- diamond cubic Si (space group Fd-3m), Al(Si)-Au(Si) complex, spin magnetic moments of 2 and 1 μB in charge states 0 and -1, respectively: r²SCAN + one-dimensional multiphonon theory with HSE06 coupling (remark: the spin is unsure; a lower electronic state was found; from an extrapolated curve; other routes probably dominate; such values missed their lab check badly, and real capture can be far faster) σn(T = 300 K) for direct multiphonon capture of an electron at a defect of charge 0 1.4e-21 cm², hole trapping cross-section at room temperature, direct multiphonon mechanism, trap charge -1 before capture 1.9e-16 cm²
- monoclinic HfO2 (space group P21/c), interstitial C, net spin 1 μB at charge +3 and 0 μB at charge +2, in a metastable form at charge +3: r²SCAN + one-dimensional multiphonon theory with HSE06 coupling (remark: one charge is never the lowest (negative U); the host also self-traps holes; the repulsion is overstated; such values missed their lab check badly, and real capture can be far faster) hole trapping cross-section at room temperature, direct multiphonon mechanism, trap charge +2 before capture 7.6e-23 cm²
- monoclinic InGaZnO4 (space group P2/m), N(O) center, ordered cation arrangement, O site bonded to 2 Ga and 2 Zn at 1.99 Å on average, net magnetization 2 μB (q = +3), 1 μB (q = +2): HSE06 + one-dimensional multiphonon theory (remark: one charge is never the lowest (negative U); the spin is unsure; an unsure charge correction; from an extrapolated curve; other routes probably dominate; depends on where the coupling is taken; such values missed their lab check badly, and real capture can be far faster) σn(T = 300 K) for direct multiphonon capture of an electron at a defect of charge +3 1.7e-15 cm², σn(T = 150 K) for direct multiphonon capture of an electron at a defect of charge +3 2.7e-15 cm², σn(T = 450 K) for direct multiphonon capture of an electron at a defect of charge +3 1.3e-15 cm², electron capture coefficient Cn at room temperature by direct multiphonon capture, initial charge state +3 4e-08 cm³/s, activation energy of the electron capture cross-section near 300 K, charge state +3 -0.02 eV
- sapphire (Al2O3), C(i) center, net magnetization 0 μB (q = +2), 1 μB (q = +1), metastable geometry for q = +2: HSE06 + one-dimensional multiphonon theory (remark: the same atoms are lower as another defect; one charge is never the lowest (negative U); from an extrapolated curve; near or past the s-wave limit, so it only shows fast capture; such values missed their lab check badly, and real capture can be far faster) σn(T = 300 K) for direct multiphonon capture of an electron at a defect of charge +2 9.7e-14 cm², σn(T = 150 K) for direct multiphonon capture of an electron at a defect of charge +2 1.6e-13 cm², σn(T = 450 K) for direct multiphonon capture of an electron at a defect of charge +2 8e-14 cm², electron capture coefficient Cn at room temperature by direct multiphonon capture, initial charge state +2 1.8e-06 cm³/s, activation energy of the electron capture cross-section near 300 K, charge state +2 -0.01 eV
- wurtzite AlN, C(i) center, net magnetization 1 μB (q = -1), 0 μB (q = -2), metastable geometry for q = -1: r²SCAN + one-dimensional multiphonon theory with HSE06 coupling (remark: such values missed their lab check badly, and real capture can be far faster) σn(T = 300 K) for direct multiphonon capture of an electron at a defect of charge -1 1.4e-21 cm²
- diamond-cubic Ge, Rh(Ge) center, spin magnetic moments of 0 and 1 μB in charge states +1 and 0, respectively: HISS + one-dimensional multiphonon theory with HSE06 coupling (remark: the carrier changes its orbital on the way; from an extrapolated curve; such values missed their lab check badly, and real capture can be far faster) hole trapping cross-section at room temperature, direct multiphonon mechanism, trap charge 0 before capture 9.5e-16 cm²
- wurtzite GaN (space group P63mc), Sn on Ga's site next to a vacancy of Ga, net spin 1 μB at charge -1 and 0 μB at charge -2: r²SCAN + one-dimensional multiphonon theory with HSE06 coupling (remark: from an extrapolated curve; other routes probably dominate; such values missed their lab check badly, and real capture can be far faster) hole trapping cross-section at room temperature, direct multiphonon mechanism, trap charge -2 before capture 5.3e-19 cm²
- A-La2O3, Mn(La) center, net magnetization 3 μB (q = +1), 4 μB (q = 0), metastable geometry for q = 0: HISS + one-dimensional multiphonon theory with HSE06 coupling (remark: one charge is never the lowest (negative U); from an extrapolated curve; other routes probably dominate; such values missed their lab check badly, and real capture can be far faster) σn(T = 300 K) for direct multiphonon capture of an electron at a defect of charge +1 2.7e-23 cm²
- 4H-SiC (space group P63mc), Be(Si)-H(i) complex, k-type Si site, M = 1 μB (q = 0), M = 0 μB (q = -1), metastable structure at q = -1: DD-r²SCAN + one-dimensional multiphonon theory with HSE06 coupling (remark: from an extrapolated curve; near or past the s-wave limit, so it only shows fast capture; such values missed their lab check badly, and real capture can be far faster) hole trapping cross-section at room temperature, direct multiphonon mechanism, trap charge -1 before capture 1.6e-12 cm²
- zinc-blende GaP (space group F-43m), Au(Ga) center, spin magnetic moments of 3 and 2 μB in charge states +1 and 0, respectively: HSE06 + one-dimensional multiphonon theory (remark: the spin is unsure; such values missed their lab check badly, and real capture can be far faster) hole trapping cross-section at room temperature, direct multiphonon mechanism, trap charge 0 before capture 1.3e-14 cm², hole trapping cross-section at 150 K, direct multiphonon mechanism, trap charge 0 before capture 1.9e-14 cm², hole trapping cross-section at 450 K, direct multiphonon mechanism, trap charge 0 before capture 1e-14 cm², Cp (300 K, direct multiphonon capture, defect charge q = 0 before capture) 1.9e-07 cm³/s, local Arrhenius activation energy of the cross-section for capturing a hole at charge 0, near 300 K -0.02 eV
- baddeleyite (ZrO2), Te(O) center, on O bonded to 3 Zr at 2.09 Å on average, magnetization 1 μB per cell at charge +1 and 0 μB per cell at charge 0: HSE06 + one-dimensional multiphonon theory (remark: it has rearranged away from the named sites; one charge is never the lowest (negative U); the host also self-traps holes; from an extrapolated curve; depends on where the coupling is taken; such values missed their lab check badly, and real capture can be far faster) hole trapping cross-section at room temperature, direct multiphonon mechanism, trap charge 0 before capture 2.2e-23 cm², hole trapping cross-section at 150 K, direct multiphonon mechanism, trap charge 0 before capture 3e-24 cm², hole trapping cross-section at 450 K, direct multiphonon mechanism, trap charge 0 before capture 2.1e-22 cm², Cp (300 K, direct multiphonon capture, defect charge q = 0 before capture) 1.4e-16 cm³/s, local Arrhenius activation energy of the cross-section for capturing a hole at charge 0, near 300 K 0.12 eV
- beta-Si3N4, Os(Si) center, net magnetization 1 μB (q = -1), 0 μB (q = -2), metastable geometry for q = -1: HISS + one-dimensional multiphonon theory with HSE06 coupling (remark: one charge is never the lowest (negative U); the spin is unsure; from an extrapolated curve; other routes probably dominate; such values missed their lab check badly, and real capture can be far faster) hole trapping cross-section at room temperature, direct multiphonon mechanism, trap charge -2 before capture 1e-18 cm²